Task: estimate the DFT (r2SCAN) result for monoclinic PtRhO4 (space group P2/m).
Answer: interband ε2 (0.5 eV) 10, interband ε2 (0.75 eV) 7.7, interband ε2 (1 eV) 9.5, interband ε2 (1.25 eV) 8.2, interband ε2 (1.5 eV) 6.7 and interband ε2 (2 eV) 4.9